First-principles data

Calculations on Fe17O18 (space group P-1) with r2SCAN+U yield a shear modulus of 64 GPa and a Young's modulus of 171 GPa. Calculations on Th3MgC (space group Pm-3m) with r²SCAN yield a shear modulus of 51 GPa and a Young's modulus of 125 GPa. Calculations on SrN2 (space group I4/mmm) with r²SCAN yield a shear modulus of 38 GPa and a Young's modulus of 97 GPa. Calculations on Li3BiZn2O6 (space group C2/m) with r²SCAN yield a shear modulus of 56 GPa and a Young's modulus of 144 GPa. Calculations on Y2GeP (space group Cmcm) with r²SCAN yield a shear modulus of 57 GPa and a Young's modulus of 140 GPa. With r²SCAN, we obtain for TiFeCoSi (space group F-43m) a shear modulus of 128 GPa and a Young's modulus of 318 GPa. With r²SCAN, we obtain for Nb2Fe3Ga (space group P63/mmc) a shear modulus of 86 GPa and a Young's modulus of 220 GPa. Calculations on Hg3AsBr3 (space group P-3m1) with r2SCAN+rVV10 yield a shear modulus of 9.2 GPa and a Young's modulus of 26 GPa. With r²SCAN, we obtain for Zr3Ti2Si3 (space group P63/mcm) a shear modulus of 97 GPa and a Young's modulus of 236 GPa. Calculations on MnFeGe (space group P-3m1) with r²SCAN yield a shear modulus of 56 GPa and a Young's modulus of 141 GPa. With r2SCAN+rVV10, we obtain for CuAlGeSe4 (space group I-4) a shear modulus of 29 GPa and a Young's modulus of 73 GPa. Calculations on Ca2HgSb (space group Amm2) with r2SCAN+rVV10 yield a shear modulus of 28.1 GPa and a Young's modulus of 70 GPa.